compound  space group  system  theory  calculated minimum direct energy gap [eV]  measured
tetragonal PbSn4S5  I4, tetragonal  -  HSE06  0.550  -
hexagonal PbSe (lead selenide)  P6_3/mmc, hexagonal  (10-10) surface, 14.6-Å-thick slab  HSE12+SOC  0.633  bulk PbSe (rocksalt, Fm-3m): smallest direct gap = 0.29 eV (300 K, direct)
orthorhombic CoGeTe  Pbca, orthorhombic  (001) surface, 11.0-Å-thick slab  r²SCAN+rVV10  0.394  bulk CoGeTe (orthorhombic, Pbca): band gap = 0.6 eV (approximate)
Na3Ba3AsSb2  -  (10-10) film, about 7 Å thick (on the ordered crystal's own axes), with Sr for the outermost Ba  HSE06  0.590  -
triclinic CuPbAsO4  P-1, triclinic  (001) surface, 15.0-Å-thick slab  WC  1.643  -
Ga2Ti2O7  P21/c  -  PBEsol  3.308  -
tetragonal Cs3H2F  I4/mmm, tetragonal  (100) surface, 4.3-Å-thick slab  HSEsol  3.332  -
Zn3SeTe2  Cc  (010) surface, 12.6 Å film  HISS+SOC  2.610  -